formula	space group	system	theory	vacuum work function [eV]
GaIrRuZr	F-43m	(111) facet, Zr-terminated, with Ir beneath	r²SCAN	2.9
ZnIr2CaSi	P4/nmm	(001) facet, terminated by 2 Zn, with Ir beneath	r²SCAN	3.8
Mg17Sr2	P63/mmc	(10-10) facet, terminated by 2 Mg, with Sr2Mg2 beneath	r²SCAN	3.0
AlMnAu2	Fm-3m	(100) facet, MnAl-terminated, with 2 Au beneath	r²SCAN	3.9
Ni2SrP2	I4/mmm	(001) facet, terminated by a half-occupied layer of Sr, with P beneath	r²SCAN	1.5
Ru3Mo	P63/mmc	(0001) facet, Ru3Mo-terminated, with Ru3Mo beneath	r²SCAN	4.6
Co2N	Pnnm	(100) facet, terminated by a half-occupied layer of N, with Co beneath	r²SCAN	5.3
Mn12Sm2P7	P-6	(11-20) facet, Mn-terminated, with SmP (out of Sm2P) and Mn beneath	r²SCAN	3.2
Zn2Ru2SrB	P4/mmm	(100) facet, RuZn2-terminated, with SrRuB beneath	r²SCAN	4.2
Co20Al3B6	Fm-3m	(110) surface, ending in Co over 4 Co	r²SCAN	4.8
NiTbGe3	Cmmm	(131) facet, NiGe3-terminated, with 2 Tb beneath	r²SCAN	4.1
Sn7La3	Cmmm	(001) facet, terminated by 5 Sn, with La3Sn2 beneath	r²SCAN	4.5